DFT results

At the r²SCAN level, EuHCl (space group P4/nmm) shows a lattice vibrational free energy at 50 K of 70 meV per atom, a lattice vibrational free energy at 100 K of 66 meV per atom, a lattice vibrational free energy at 200 K of 50 meV per atom, a lattice vibrational free energy at 298 K of 25 meV per atom, a lattice vibrational free energy at 600 K of -85 meV per atom and a lattice vibrational free energy at 1000 K of -284 meV per atom.

At the r2SCAN with spin–orbit coupling level, rhombohedral Bi3ScS6 (space group R-3) (remark: The undoped crystal's own electrons and holes change the coefficient by 10 μV/K or more up to 10¹⁸ per cm³ at 900 K, and the second set's often at heavier doping and lower temperature too. Those values hang on the gap, and on giving electrons and holes the same relaxation time. r2SCAN usually makes a gap too narrow. HSE06 gives these bands a gap of 1.78 eV) shows an intrinsic conductivity normalised by the relaxation time τ at 900 K of 0.0016 ×10¹⁸ per Ω m s.

At the r2SCAN with spin–orbit coupling level, conduction-band electrons in hexagonal SrAl2O4 (space group P63) shows a Seebeck coefficient α for a doping density of 1e+18/cm³ at 900 K of -529 uV/K, a Seebeck coefficient α for a doping density of 1e+19/cm³ at 900 K of -333 uV/K and a Seebeck coefficient α for a doping density of 1e+20/cm³ at 900 K of -152 uV/K.

At the r2SCAN with spin–orbit coupling level, conduction-band electrons in monoclinic Ba3Ag2Te4 (space group C2/m) shows a Seebeck coefficient α for a doping density of 1e+18/cm³ at 900 K of -606 uV/K, a Seebeck coefficient α for a doping density of 1e+19/cm³ at 900 K of -408 uV/K, a Seebeck coefficient α for a doping density of 1e+20/cm³ at 900 K of -217 uV/K and a Seebeck coefficient α for a doping density of 1e+21/cm³ at 900 K of -76 uV/K.

According to r²SCAN, orthorhombic NaCaAsO4 (space group Pnma) has a wavenumber of the most intense infrared band of 764 cm-1, an infrared intensity I_IR of the strongest IR-active phonon of 539 km/mol, a sum of IR intensities of 3097 km/mol and a maximum polar-mode LO frequency ω_LO of 899 cm-1.

At the r2SCAN+rVV10 level, monoclinic PbS3 (space group P21/m) shows a smallest sulfur–sulfur separation d_min of 1.90 Å and a distance between the nearest lead and sulfur atoms of 2.69 Å.

According to r2SCAN+rVV10, Sc2Te3 (space group P-31c) (at 300 K) has a frequency below which phonons contribute 50% of κ_L in 100 nm grains of 45 cm-1 and a frequency below which phonons contribute 90% of κ_L in 100 nm grains of 98 cm-1.

According to r2SCAN+rVV10, monoclinic BiSe2 (space group C2/m) has a Bi-projected mean phonon frequency of 72 cm-1 and a Se-projected mean phonon frequency of 132 cm-1.